First-principles data

crystal  system  measured  functional  lattice constant a [Å]  lattice constant c [Å]  ρ$_{calc}$ [g/cm^3]  average nearest-neighbor distance [Å]  minimum distance from Mg to its nearest neighbors [Å]  first-shell Mg bond distance (max.) [Å]
hcp magnesium  pressure: 2 GPa  Mg (P63/mmc) at ambient pressure: density 1.74 g/cm³ (cast); Mg (hcp, P63/mmc) at ambient pressure: a = 3.209, c = 5.209 Å  PBEsol  3.121  5.081  1.883  3.115  3.115  3.121